compound	symmetry	functional	remark	density of states within about 0.2 eV of the Fermi level [states/eV per atom]	spin polarisation near the Fermi level [%]
half-Heusler ErNiSb	F-43m	DFT (r2SCAN)	doubtful	0.267	-80.95